We ran r2SCAN on PuOF in P4/nmm, no. 129 (remark: doubtful) and found that its DOS within ~0.4 eV of EF is 0.719 states/eV per atom and its spin polarization near the Fermi level is 100 %.

When a neutral Ti interstitial in Ti2C in P-3m1 (27-atom cell, Ti-rich) is calculated with PBEsol, the defect formation enthalpy ΔHf is 3.75 eV.

We ran WC on Al substituting for Zn (Al_{Zn}) in Zn2TiO4 in Fd-3m, no. 227 (1 in 8) and found that its net μ_spin per cell is 1 μB and its largest single-site spin moment (m_max) is 0.384 μB.

We ran MS1 on neutral interstitial B (B_{i}) in AlBN2 in P-4m2, no. 115 (32-atom cell, from the pure elements) (remark: doubtful: it includes the strain energy of another functional's geometry) and found that its defect formation enthalpy ΔHf is 7.14 eV.

When the HfSn2SiO8 (001) surface in Immm, no. 71 (10.0 Å film) is calculated with HSE03 (remark: doubtful: it includes the strain energy of another functional's geometry), the surface formation energy is 1.10 J/m2.

We ran LDA on the Ir2PdSi2 (100) surface in P4/mbm, no. 127 (10.5 Å film) and found that its computed Eg is 0.00 eV.

We ran r2SCAN on Ta substituting for Hf (8-fold site) in Hf5In3 in P63/mcm (1 in 20) and found that its lattice parameter a is 8.393 Å, its length of lattice vector c is 5.751 Å, its average of the 8 shortest interatomic distances from the doping site is 2.897 Å and its per-atom volume change ΔV/V0 is -0.782 %.

We ran LDA on Co2Ge3 in C2/c, no. 15 (remark: doubtful: it includes the strain energy of another functional's geometry) and found that its formation energy is -0.16 eV/atom.

We ran MACE-MPA-0 (machine-learned potential) on the (101) surface of RhPt4Al5 in P4/m (8.5 Å film) and found that its surface formation energy is 1.45 J/m2.

We ran r2SCAN+SOC on Mn substituting for Ta (Mn_{Ta}) in Ta2WGe3Si3 in C2, no. 5 (1 in 6) and found that its DOS within ~0.4 eV of EF is 0.289 states/eV per atom.

When Co substituting for Si (Co_{Si}) (next to 1 Ge, 2 Si and 1 Sn) in Si4Ge3Sn in Cmm2, no. 35 (1 in 16) is calculated with r2SCAN, the energy of substitution is 1.57 eV.

When Mg substituting for Li (Mg_{Li}) in LiTiIrSi in F-43m, no. 216 (1 in 16) is calculated with optB86b-vdW (remark: doubtful), the net μ_spin per cell is 0.328 μB and the largest single-site spin moment (m_max) is 0.022 μB.

We ran PBEsol on SrHOCl in P63mc, no. 186 and found that its volume is 18.0 Å³/atom.

When YMn3Al2Ga2O12 in C2/m, no. 12 is calculated with SevenNet-0 (machine-learned potential) (remark: not the ground state), the shear sound speed (polycrystalline) is 4.223 km s⁻¹ and the elastic Debye temperature θD is 651.1 K.

We ran HSE06 on Sb substituting for Ge (Sb_{Ge}) (site 3 of 3) in Si6Ge5Sn in P-4m2, no. 115 (1 in 20) and found that its computed largest eigenvalue gap in the neighborhood of the Fermi level is 0.658 eV and its computed gap between the highest occupied and lowest unoccupied levels is 0.000 eV.

When Fe15GaAl4 in P4/mmm, no. 123 is calculated with PET-OMat-S (machine-learned potential), the c44 is 115.3 GPa and the νH is 0.316.